compound & space group & method & remark & alloy formation enthalpy from the P4/mmm parent compounds Ta4WRu and V4WRu [meV/atom] \\
\hline
Ta5V3W2Ru2 & I4mm, tetragonal & DFT-LDA & doubtful: it includes the strain energy of another functional's geometry & 41.81 \\